| crystal | space group | theory | remark | bulk modulus B [GPa] |
|---|---|---|---|---|
| Ni3CuAl3 | R3m, No. 160 | PET-OMat-S (machine-learned potential) | - | 129 |
| Zr6MnPb2 | P-62m, No. 189 | PET-OMat-S (machine-learned potential) | - | 95 |
| Sc4CSeS2 | I4/mmm, No. 139 | DFT (PBEsol) | - | 109 |
| Pd4Ni | I4/m, No. 87 | SevenNet-l3i5 (machine-learned potential) | - | 180 |
| Sc7SnGeTe2 | Cm | PET-OMat-S (machine-learned potential) | - | 69 |
| Mn8Co4SiGe3 | P-43m | PET-OMat-S (machine-learned potential) | - | 207 |
| TlInCuCl2Br2 | Cmcm, No. 63 | PET-OMAD-S (machine-learned potential) | - | 31 |
| Sc4As2PSe | P4/mmm, No. 123 | HSEsol | - | 102 |
| CaBiSbO6 | P312 | MACE-MPA-0 (machine-learned potential) | - | 92 |
| SrSiV2O8 | P-3, No. 147 | LDA+U | - | 46 |
| IrRhCoCu | P3m1 | DFT (PBEsol) | - | 254 |
| SrCaBi2O6 | R3 | r2SCAN meta-GGA | doubtful: this method may have relaxed the cell to another structure than the given one | 113 |
| SrCa4Mg | P4/mmm, No. 123 | PET-MAD-S 1.6 (machine-learned potential) | - | 17 |
| Pb6STe5 | P-3m1, No. 164 | DFT (PBEsol) | - | 47 |
| HfTi3Pt18In2 | I4mm, No. 107 | PET-OMAD-S (machine-learned potential) | - | 225 |
| Ti5In2Bi | I4/mmm, No. 139 | PET-OMat-S (machine-learned potential) | - | 99 |
| Ti8Al3Ga3 | C2/m, No. 12 | DFT (PBEsol) | - | 127 |
| Sc3HfCu2 | P4mm | SevenNet-l3i5 (machine-learned potential) | - | 69 |
| Ag9Cu | P4/mmm, No. 123 | PET-OMAD-S (machine-learned potential) | - | 117 |
| Co3Pt3Ni | R3m, No. 160 | EAM (force field) | - | 208 |
| SrMnSi | P4/nmm, No. 129 | DFT (PBEsol) | - | 34 |
| In2Ga3P3S3 | Pmm2, No. 25 | DFT (PBEsol) | - | 47 |
| AuNbS3 | P21/m | rVV10 | - | 47 |
| Ti4Mo | P2_1/m, No. 11 | MACE-MPA-0 (machine-learned potential) | - | 102 |
| Ca2Ni2Zn | Immm, No. 71 | PET-OMat-S (machine-learned potential) | - | 61 |
| NiAu3As8 | R-3, No. 148 | HSE06 hybrid DFT | - | 109 |
| In3Al2Ga2P2As5 | Cm, No. 8 | HSE06 hybrid DFT | - | 70 |
| Fe2Pd8Ag | C2/m, No. 12 | DFT (PBEsol) | - | 186 |
| LaScMn6Rh6P8 | P-6m2, No. 187 | PET-OMat-S (machine-learned potential) | - | 131 |
| MoO3 | P4/nmm | DFT (PBEsol) | - | 121 |
| Cd2Si2SbAs3 | C2, No. 5 | HSE06 hybrid DFT | - | 64 |
| Ta2RuN3 | P-62m, No. 189 | DFT (PBEsol) | - | 335 |